Within optB88-vdW//rev-vdW-DF2, the elementary step BI3* + * → BI2* + I* on Mo(111) (remark: the same calculation in rev-vdW-DF2 missed its lab check; no saddle was found on the path; a reactant or product has no intact minimum; further bonds break past the saddle) is found to have an activation energy along the proposed path, from the adsorbed reactant of 0.02 eV and a highest energy on the proposed pathway, relative to the vapor-phase reactant of -2.44 eV.